Calculated properties

- Ba2GaNbO6 (Fm-3m), -3% biaxial strain in the (111) plane: PBEsol volume per atom 12.4 Å^3/atom
- titanium monoarsenide (TiAs) (P-6m2, hexagonal), -2% equibiaxial strain in (0001): HSE12s density of states within about 0.2 eV of the Fermi energy 0.201 states/eV per atom, near-E_F spin polarization 18.64 %, max. atomic spin moment m_s 0.710 Bohr magnetons, strain energy 9.374 meV/atom, mean in-plane stress σ_∥ (positive = tensile) -4.535 GPa
- Pb2CGe (P-4m2, tetragonal): PET-OMat-S (machine-learned potential) compression modulus 52 GPa
- LiLaTe2 (P-3m1, trigonal): PBEsol volume per atom 30.2 Å^3/atom
- RuPt2Li (P4/mmm): optPBE-vdW E_f -0.21 eV per atom
- In3Ga2As2Sb3 (R3m): PET-MAD-S 1.6+D3(BJ) (machine-learned potential) lowest q = 0 optical phonon frequency ν_opt (minus sign if imaginary) 30.07 cm^-1, directionally averaged lattice thermal conductivity κ_L at 300 K 12.79 W/m·K, κ_L (⊥ c, 300 K) 13.99 W/m·K, isotopically pure lattice thermal conductivity κ_pure at 300 K, averaged over x, y and z 12.88 W/m·K
- ScInS3 (P2_1/m, monoclinic), +1.5% uniaxial deformation along [010]: DD-RSH-CAM computed VBM–CBM gap 3.37 eV
- Al3PAs2 (P3m1, trigonal), +2.4% equibiaxial strain in (0001): r2SCAN strain energy 13.87 meV/atom, mean in-plane stress σ_∥ (positive = tensile) 4.058 GPa